gas-phase reaction SnH3(vinyl) → SnH3 + vinyl by ωB97M(2)//PBE0-D3(BJ) (remark: not checked against measurements) -> bond dissociation enthalpy, ΔH_298 321.8 kJ mol⁻¹
SrAu2In2 (Pnma), r²SCAN meta-GGA geometry, axes labelled c, a, b from longest to shortest by r²SCAN -> ρλ along the a axis at constant λ 24.1 ×10⁻¹⁶ Ω m², ρλ along the b axis at constant λ 14.6 ×10⁻¹⁶ Ω m², c-axis ρ₀λ figure of merit in the constant-mean-free-path approximation 27.3 ×10⁻¹⁶ Ω m², resistivity scaling figure of merit ρλ (constant-λ approximation, from orientation-averaged σ) 20.5 ×10⁻¹⁶ Ω m²
bilayer of PtSSe (S-Pt-Se from the bottom) on H-MoTe2 in AbA AbC stacking, sites labeled bottom to top, uppercase for anions and lowercase for cations, strained to the same lattice parameter by rev-vdW-DF2 (remark: not checked against measurements; sensitive to the choice of valence shells) -> energy change on going from AbA BcA to this stacking 126.15 meV per unit cell, interlayer gap Δz between the interfacial atomic planes 3.850 angstrom
amorphous Ta2O5 with 4.7 OH per nm², reaction O-H* + Ru(EtCp)2 → O-Ru(EtCp)* + EtCpH (Ru(EtCp)2 = bis(ethylcyclopentadienyl)ruthenium) at a full inhibitor layer of acetic acid (bound by AcOH + OH* → C2H3O2* + H2O; 3.9 per nm²), less one molecule per cell,, 1.27 nm² cell, gas at 10 Pa by transition-state theory on rev-vdW-DF2//r2SCAN+rVV10 (remark: not checked against measurements; no saddle was found; one patch of a glass that a learned potential made; the products lie above the transition state; the slab has a lower form; with estimated vibrations) -> log10 of the reactive uptake coefficient at 250 °C -13.3
bare Ru(0001), reaction Ru(EtCp)2 → C14H17Ru* + H* (by C-H scission; Ru(EtCp)2 = bis(ethylcyclopentadienyl)ruthenium) at a full inhibitor layer of methanethiol (bound by MeSH → CH3S* + ½ H2; 6.3 per nm²), less one molecule per cell,, 1.57 nm² cell, gas at 10 Pa by transition-state theory on r2SCAN+rVV10 (remark: not checked against measurements; with estimated vibrations) -> Arrhenius activation energy Ea with the adsorbed state as initial state, T = 250 °C 1.04 eV, log10(A / s⁻¹) for the reaction from the adsorbed state at 250 °C 12.8, log10 of the surface reaction rate constant relative to the adsorbed state, k in s⁻¹, T = 250 °C 2.8, base-10 logarithm of the reverse rate coefficient in s⁻¹ at 250 °C 7.7, log10 of the reactive uptake coefficient at 250 °C -8.6
HfO2:Mn (Pca2₁, 3.12% cation-site substitution, 1.56% of O sites vacant for charge balance), σ = 0, Hf31MnO63 SQS (one configuration), homogeneous P reversal through Pbcm, O anions traversing the metal planes by PBEsol (remark: not checked against measurements) -> energy barrier to polarisation reversal, ΔEb 161.4 meV per formula unit, E_reversed − E_initial (dopants fixed in place) 0.0 meV per formula unit, half of the polarisation reversal 2P_s along the c-axis 66.5 μC/cm²
amorphous indium gallium zinc oxide with an atomic ratio of In:Ga:Zn = 1:3:6, O atom (bonded to 1 In, 1 Ga and 1 Zn; 1.53 Å from the defect) at an O vacancy (charge +2; the missing O was bonded to 1 In and 3 Zn; nearest metals Zn at 2.2 Å, In at 2.4 Å, Zn at 2.8 Å, Ga at 3.0 Å and Zn at 3.0 Å) by HSE06 on r2SCAN geometries (remark: such values missed their lab check; a learned potential made the glass) -> oxygen-17 quadrupolar coupling C_Q 4.94 MHz
amorphous In-Ga-Zn oxide (In:Ga:Zn = 2:1:2), O atom (bonded to 2 In and 1 Zn; 3.25 Å from the defect) at an O vacancy holding one H (charge +1; as H on metal; the missing O was bonded to 3 In and 1 Zn; nearest metals Zn at 1.8 Å, In at 2.2 Å, In at 2.4 Å, In at 2.6 Å and In at 3.2 Å) by r²SCAN (remark: not checked against measurements; a learned potential made the glass; without the cell's charged background, about 0.2 eV higher per unit of positive charge; with the core hole its sign may differ) -> initial-state ΔBE(O 1s) vs. the O mean in the defect-free film -0.07 eV, O 1s binding energy shift in the initial-state approximation, relative to the same atom without the defect -0.08 eV
tetragonal (P42/nmc) HfO2 with Al on 3.12% of the cation sites and V on 3.12% of the cation sites, stress-free, one quasi-random Hf30AlVO64 cell by r2SCAN+rVV10 (remark: the tetragonal cell is distorted, and is tetragonal only on average) -> Q_Bader(Al), mean 2.59 e, Q_Bader(Hf), mean 2.74 e, Q_Bader(V), mean 2.33 e, Q_Bader(O), mean -1.36 e
α-cristobalite SiO2(101) with 4.9 single silanols per nm², ordered monolayer of the silanetriol C7H10O3Si (O-H* + R-Si(OH)3 → O-Si(OH)2R* + H2O, R = benzyl), 2.45 molecules per nm², 1 per cell by r2SCAN+rVV10 on rev-vdW-DF2 geometries (remark: not checked against measurements; the silanes aren't cross-linked) -> SAM formation energy per molecule vs the unfunctionalized surface and gas-phase precursor (negative if exothermic) -1.13 eV
amorphous InGaZnO4, O atom (bonded to 1 Ga and 2 Zn at 1.83 to 1.93 Å), defect-free, quenched sample 4 by HSE06 on r2SCAN geometries (remark: such values missed their lab check; a learned potential made the glass) -> oxygen-17 quadrupolar coupling C_Q 5.34 MHz
the gas-phase reaction SnMe3(NH2) → SnMe3 + NH2 by ωB97M(2)//PBE0-D3(BJ) (remark: not checked against measurements) -> bond dissociation enthalpy, ΔH_298 330.4 kJ mol⁻¹
rock salt AlN with Li on 4.17% of the cation sites and Ti on 8.33% of the cation sites, stress-free, one quasi-random Al42Ti4Li2N48 cell by LDA (remark: not checked against measurements) -> lattice parameter a 4.035 angstrom
adsorbed Ti(NH2) on N/Ti-terminated TiN(100) by r2SCAN+rVV10//rev-vdW-DF2 (remark: the same calculation in rev-vdW-DF2 missed its lab check) -> E_form (ref. Ti(s), NH3(g), H2(g)) 0.24 eV
CCCCC adsorbed on the Ir (211) facet by optB88-vdW//rev-vdW-DF2 (remark: the same calculation in rev-vdW-DF2 missed its lab check) -> formation energy ΔEf with respect to gaseous CH4 and H2 7.61 eV
m-phase HfO2 with P21/c symmetry, lattice-matched to the polar phase's (111) plane under +1% biaxial strain, in its own preferred orientation by energy by r2SCAN+rVV10 -> volume per cation 32.70 Å³, in-plane film stress, averaged over the two in-plane directions (tensile > 0) -5.9 GPa
HfO2:Y (Pca2₁, 6.25% cation-site substitution, 1.56% of O sites vacant for charge balance), one Hf30Y2O63 quasi-random supercell as a single-domain (111) film, equibiaxial strain of -1%, Voigt axes set with 1 on the long axis and 3 on the polarization vector counted from the fluorite structure by PBEsol (remark: not checked against measurements) -> out-of-plane d33,f of a substrate-clamped film -2.22 pm/V
adsorbate-free NiO(100), reaction NiCl2(NMe3)2* + 2 H* (on O) → Ni vacancy holding 2 H + NiCl2(NMe3)2(g) at a top Ni atom (originally bonded to 5 O), surface unit cell of 1.38 nm² by rev-vdW-DF2//r2SCAN+rVV10 (remark: not checked against measurements) -> energy change on desorption of the etch product 1.73 eV
YCl2(NH3) + Cl⁺ dissociation channel of isolated YCl3(NH3)⁺ by ωB97M-V//ωB97X-D3(BJ) (remark: not checked against measurements) -> ΔE_diss(0 K) 8.68 eV
amorphous In-Ga-Zn oxide (In:Ga:Zn = 1:3:2), O atom (neighbours Zn at 1.93 Å (which has 5 O), In at 2.10 Å (6 O), In at 2.12 Å (6 O)), defect-free, quenched sample 3, 1 eV broadening, energy scale calibrated to ZnO's measured peak by r2SCAN with half a core hole (remark: such values missed their lab check; a learned potential made the glass) -> oxygen K-edge XAS onset (0.25 Mb cross-section threshold) 531.11 eV, absorption-weighted mean photon energy ⟨E⟩ at the O K edge from 528 to 548 eV 538.41 eV, O K-edge NEXAFS peak position (1st of 4) 532.8 eV, energy of the 2nd of 4 peaks in the O K-edge XANES 536.8 eV, energy of the 3rd of 4 absorption maxima at the oxygen K edge 539.6 eV, energy of the 4th of 4 peaks in the oxygen K-edge X-ray absorption spectrum 543.1 eV
clean Al(111), surface Al atom (bonded to 6 Al, and to Cl of the adsorbate; 0.4 Å above the adsorbate-free surface's top heavy atom) beside intact adsorbed MoO2Cl2, adsorbed at an areal density of 0.91/nm² by PBEsol ΔSCF on r2SCAN+rVV10 geometries (remark: its lab check passed, but had no case like this; partly dissociated, with a bond stretched by over 18%; at best metastable, as a reacted form is lower) -> EB(Al 2p3/2) (EF = 0, calibrated to one experimental line) 73.14 eV, Al 2p3/2 binding energy shift relative to the substrate peak 0.50 eV
W vacancy in a stack of orthorhombic Hf0.5Zr0.5O2 between W(001) electrodes, electrode termination layer at interface 1, bonded to 2 Hf and 8 W atoms, sheet density 7.5×10¹³/cm² by PBEsol (remark: one site in one model; the defect moves or rebonds away from this site; the oxide holds a little charge at the Fermi level; only its sign was checked against measurements) -> electron barrier shift (positive for an increase in effective work function) 0.25 eV
gaseous RhCp(C4H6)⁻, anion of: (butadiene)(cyclopentadienyl)rhodium by ωB97M-V//ωB97X-D3(BJ) (remark: the ion is at best metastable) -> spin degeneracy of the electronic ground state 2
wurtzite polymorph of GaN, ε = +2% (biaxial), (0001) film, collective wurtzite-to-wurtzite inversion via the layered-hexagonal geometry by HSE06 on r2SCAN+rVV10 geometries -> calculated electronic band gap (at the transition state) 3.0 eV
gas-phase abstraction Ru(PhEt)(chd) + OH → Ru(cyclo[C(CHCH3)CHCHCHCHCH])(chd) + H2O, PhEt: ethylbenzene, chd: 1,3-cyclohexadiene by transition-state theory with Eckart tunneling on ωB97M-V//ωB97X-D3(BJ) (remark: not checked against measurements; in ωB97M-V at 300 °C it's limited by collisions, so only an upper bound; overstated, as the saddle lies below the reactants; a second search found a slower path, over a saddle) -> common logarithm of the limiting high-pressure reaction probability per collision at 100 °C 0.0, common logarithm of the limiting high-pressure reaction probability per collision at 200 °C 0.0, common logarithm of the limiting high-pressure reaction probability per collision at 300 °C -0.2, common logarithm of the limiting high-pressure reaction probability per collision at 400 °C -0.5
gaseous HI, name: hydrogen iodide by ωB97M-V//ωB97X-D3(BJ) -> E(cation, optimized) − E(cation, neutral geometry) -0.01 eV
Si(110) surface with each topmost Si atom bonded to one H atom, etch step (*Si)(*SiH)SiCl2 → the surface without it + SiCl2(g) (SiCl2 leaving; once the site has reacted with 1 HCl), 1.25 nm² supercell by r2SCAN+rVV10 -> zero-point correction to the activation barrier -0.06 eV, zero-point correction to the reaction energy (to the separated products) -0.07 eV
C2H7O7P2⁻(aq), singlet, closed by a hydrogen bond from an acidic OH to another of its oxygens, protonated at alcohol O and phosphoryl O ×3; ligand, in any protonation state: 1-hydroxyethane-1,1-diphosphonate by B3LYP-D4/C-PCM with no outer waters -> distance from the most positive H to its bonded O atom 0.973 angstrom, ZPE 307.2 kJ mol⁻¹
acetylacetone (enol) adsorbed on β-Si3N4(0001) with 6.0 F and 6.0 NH per nm², coverage 0.67 per nm², intact by RPA@PBEsol//r2SCAN+rVV10 (remark: not checked against measurements) -> E_ads (negative for stable adsorption) -0.47 eV
alpha-aluminum oxide (R-3c), N_O-N_O complex, charge +2, spin 1, about C1 symmetry, nucleus: Al with 5 O at 1.79 to 1.98 Å and 1 N at 2.25 Å, 2.25 Å from the atom with the most spin by DD-PBE0 on HSE06 geometries (remark: the isotropic part lacks core polarization) -> ²⁷Al isotropic hyperfine coupling constant 7.57 MHz, b(²⁷Al) = (A∥ − A_iso)/2 2.58 MHz
reaction BH(OH)(g) → BH(g) + OH(g) by PBE0-D3(BJ)//ωB97X-D3(BJ) (remark: not checked against measurements) -> bond dissociation energy D_0 5.82 eV
Σ37 (610)[001] symmetric tilt grain boundary in diamond-cubic Ge by HSE06 (remark: from thin grains and few k-points, so it can be tenths of an eV off; may depend on the cell's size) -> calculated band-gap energy 0.96 eV, highest occupied level vs. bulk VBM -0.29 eV, lowest empty level referenced to the bulk CBM -0.04 eV